DFT results

compound & symmetry & system & method & work function φ [eV] & experiment \\
\hline
Li2Ca3N6 & Pmma & (131) surface, ending in half a plane of Li over 2 Ca & r²SCAN & 2.33 & - \\
Tb4Fe3B6 & C2/m & (110) surface, ending in half a plane of Tb over Tb, 2 B and Fe & r²SCAN & 2.66 & - \\
Ga$_{4}$CuRhSc$_{2}$ & Amm2 & (100) slab, terminated by a half layer of ScCu over Ga & r²SCAN & 3.89 & - \\
Zr$_{3}$HfO & Pm$\bar{3}$m & (111) slab, terminated by O over HfZr$_{3}$ & r²SCAN & 4.09 & - \\
ZnMnHf$_{2}$ & P4/mmm & (001) slab, terminated by Hf over Mn & r²SCAN & 3.61 & - \\
Ta$_{4}$C$_{3}$ & R3m & (0001) slab, terminated by Ta over C, Ta and C & r²SCAN & 4.89 & - \\
Au$_{5}$V & Cmmm & (110) slab, terminated by a half layer of Au over Au and Au & r²SCAN & 4.93 & - \\
Sn$_{4}$Ag$_{4}$Pr$_{3}$ & Immm & (001) slab, terminated by Pr over 2 Ag & r²SCAN & 2.78 & - \\
Bi$_{2}$SbSe$_{3}$ & P$\bar{3}$m1 & (0001) slab, terminated by Se over Bi, Se, Bi, Se and Sb & r²SCAN+rVV10 & 4.92 & - \\
SrRuO3 & I4/mcm & (101) surface, ending in O over Ru & r²SCAN & 5.23 & SrRuO3 (Pnma): work function 5.3 eV (approximate value) \\
pyrochlore Ir$_{2}$Y$_{2}$O$_{7}$ & - & (110) slab, terminated by a half layer of O over YIrO$_{3}$ & r²SCAN & 5.52 & - \\
Dy2Al3Si2 & C2/m & (001) surface, ending in half a plane of Al over Al and Dy & r²SCAN & 4.43 & - \\
InRhTb & P$\bar{6}$2m & (11$\bar{2}$1) slab, terminated by 2 Rh over 2 Tb & r²SCAN & 3.65 & - \\
Pt$_{3}$Ca$_{5}$ & I4/mcm & (110) slab, terminated by a half layer of Ca$_{2}$Pt$_{2}$ over 2 Ca & r²SCAN & 2.90 & - \\
V$_{3}$TiO$_{9}$ & C2/c & (110) slab, terminated by O over O and O & r²SCAN & 6.65 & - \\
La2Mg4IrPd & Amm2 & (100) surface, ending in Mg over LaPd & r²SCAN & 3.28 & - \\